Computed values

Compound; Symmetry; Case; Theory; AMSET electron mobility along the second-best axis at 300 K [cm2/V·s]; POP share of the total electron scattering rate at 300 K (pure crystal) [%]; Polar optical phonon scattering rate of electrons in the pure crystal at 300 K [per ps]; Electron mobility at n = 10¹⁹ cm⁻³ and 300 K (AMSET) [cm2/V·s]; Electrical conductivity at an electron concentration of 10¹⁹ cm⁻³ and 300 K (AMSET) [S/cm]; Deformation potential Ξ of the conduction band [eV]
Cs4SnTe4; I-42m; temperature: 300, carriers: electrons, doping: 19; r²SCAN; 0.0; 99; 799.7; 1; 1; 0.2